Formula & Space group & Case & Method & Density of states at the Fermi energy per conductor atom [states/(eV atom)] \\
\hline
Ir (iridium) & Fm3̄m & free-standing (111) slab, 0.67 nm thick,, slab of 3 atomic layers, ordered F adlayer (7.8 atoms/nm²) on the top surface & DFT (r2SCAN) & 0.987 \\